{"formula": "Au4Ag3CdIn", "sg": "Cm, monoclinic", "xc": "SevenNet-l3i5 (machine-learned potential)", "formation energy [eV/atom]": -0.13}
{"formula": "NbRh", "sg": "P2/m", "xc": "DFT-HSE06", "remark": "doubtful: it includes the strain energy of another functional's geometry", "formation energy [eV/atom]": -0.53}
{"formula": "Ba3NiRu2Ir3As6", "sg": "F222, orthorhombic", "xc": "PET-OMat-S (machine-learned potential)", "formation energy [eV/atom]": -0.66}
{"formula": "ordered Hf0.5Ti0.5NbGe", "sg": "I4mm, tetragonal", "xc": "mBEEF", "remark": "doubtful: it includes the strain energy of another functional's geometry", "formation energy [eV/atom]": -0.60}
{"formula": "Zr2Nb2C3", "sg": "C2/m, monoclinic", "xc": "SOGGA11", "formation energy [eV/atom]": -1.04}
{"formula": "Sc2IrNi2Pt", "sg": "C2/m, monoclinic", "xc": "DFT-r2SCAN", "formation energy [eV/atom]": -0.80}
{"formula": "ordered RbAu3Sn0.5Si0.5", "sg": "R3m, rhombohedral", "xc": "DFT-r2SCAN", "formation energy [eV/atom]": -0.29}
{"formula": "Y8ON5", "sg": "Cmmm", "xc": "optB88-vdW", "remark": "doubtful: it includes the strain energy of another functional's geometry", "formation energy [eV/atom]": -2.04}
{"formula": "IrRhCoAl3", "sg": "P4mm, tetragonal", "xc": "DFT-PBEsol", "formation energy [eV/atom]": -0.88}
{"formula": "SrPbGeSe4", "sg": "Ama2", "xc": "PET-OMAD-S (machine-learned potential)", "formation energy [eV/atom]": -0.86}
{"formula": "Sr2TiNbB8", "sg": "Immm, orthorhombic", "xc": "DFT-r2SCAN", "formation energy [eV/atom]": -0.46}
{"formula": "K2In2AsP", "sg": "P-1", "xc": "DFT-r2SCAN", "formation energy [eV/atom]": -0.56}